At the HSE06 on r²SCAN geometries level, an H atom (neighbours Zn at 1.63 Å (which has 3 O), Zn at 1.67 Å (3 O); nearest O at 2.41 and 2.85 Å) at an O vacancy holding one H (charge -1; as H on metal; the missing O was bonded to 1 Ga and 2 Zn; nearest metals Zn at 1.6 Å, Zn at 1.7 Å, Zn at 2.1 Å, Zn at 2.2 Å and Zn at 3.3 Å) in amorphous In-Ga-Zn oxide (In:Ga:Zn = 1:1:4) (remark: such values missed their lab check, which had only other elements; a learned potential made the glass; it may ionize in a larger cell; metals trap two of the electrons, and in HSE06 such forms are almost never as stable as charge +1; includes a lasting rearrangement of the glass) shows a ²H NMR quadrupolar coupling parameter C_Q of 0.082 MHz and a quadrupolar asymmetry parameter ηQ of 0.20.